First-principles data

We ran r²SCAN on SnCd3Pt3Sb in Pmm2 and found that its density of states N(E) averaged over approximately E_F ± 0.2 eV is 0.289 states/eV per atom.
When Sn2ZnMgO6 in R3 (+3% biaxial strain in the (11-20) plane) is calculated with GGA-PBE, the electron band mass is 0.22 mₑ.
We ran r²SCAN on AlInB2N4 in Pm (+3% biaxial strain in the (010) plane, other dimensions held) and found that its ΔE vs. the undeformed cell is 25.61 meV per atom and its mean in-plane normal stress in the tension-positive convention is 12.79 GPa.
When CdI2-type MgI2 in P-3m1 (+3.38% shear strain between [1-100] and [11-20]) is calculated with PET-OMAD-S+D3(BJ) (machine-learned potential), the ΔE vs. the undeformed cell is 2.057 meV per atom and the τ is 0.637 GPa.